First-principles data

1. AlN, Li_Al-Mg_Al associate, charge 0, spin 3/2, about Cs symmetry: HSE06 total net spin on aluminum atoms 0.00 electrons, total net spin on lithium atoms 0.11 electrons, total net spin on magnesium atoms 0.01 electrons, total net spin on nitrogen atoms 2.87 electrons